Calculated properties

We ran r²SCAN+rVV10 on Cr(CO)$_{6}$ on clean Ge(100)-p(2×2) with buckled dimers (undissociated, 0.78 molecules/nm²) and found that its shortest nonbonded distance from O of the adsorbed species to Ge of the substrate surface is 3.34 angstrom.
When butanal adsorbed on Si0.5Ge0.5(100)-(2×1), with one H on each dimer atom (undissociated, 0.82 molecules/nm²) is calculated with r²SCAN+rVV10 (remark: one random arrangement of the alloy; at best metastable, as a reacted form is lower in r2SCAN+rVV10), the shortest nonbonded distance from O of the adsorbed species to Ge of the substrate surface is 3.20 angstrom.